First-principles data

According to HSE06, NaF (space group I4/mmm, No. 139) has a calculated min. direct gap of 7.376 eV. When NaF (Fm-3m) is measured, the band gap is 11.5 eV (approximate).
According to HSEsol, VGeSb (space group I4mm) has a volume per atom of 16 Å³/atom.
At the LDA+U level, NaLi2VO4 (space group I-42m, No. 121) shows a CBM effective mass of 2.00 m_e.
At the BLYP level, NiIn2 (space group Fm-3m, No. 225) shows a minimum optical phonon frequency ω_min at the Γ point (imaginary modes negative) of 116.1 cm-1.
At the PBEsol level, Cd3Zn2STe4 (space group Cm, No. 8) (-1.2% biaxial strain parallel to (010)) shows a volume per atom of 29 Å³/atom.
According to HSE06, Cd4S2SeTe (space group P-4m2) (remark: doubtful) has a directional harmonic mean hole mass ⟨1/mh*⟩⁻¹ of 0.323 m_e.
At the PBEsol level, Na2HgTe (space group Fm-3m, No. 225) (remark: doubtful) shows a mean electronic dielectric constant ε∞ of 11.20 and a n∞ (orientational average) of 3.347.
At the vdW-DF2 level, Rb2WO2F4 (space group C2/m, No. 12) shows a volume per atom of 18 Å³/atom.
According to MGGAC, FrMnBr2Cl (space group Cmcm, No. 63) (remark: not the ground state; doubtful) has a directional harmonic mean hole mass ⟨1/mh*⟩⁻¹ of 1.526 m_e.
According to PBEsol, Li3SbS4 (space group P-43m, No. 215) has a volume per atom of 21 Å³/atom.
At the PET-OMat-S (machine-learned potential) level, Li6AsBi (space group P-6m2, No. 187) shows an incompressibility of 29 GPa.
According to r²SCAN+SOC, V2Sn (space group I4/mmm) has a volume per atom of 16 Å³/atom.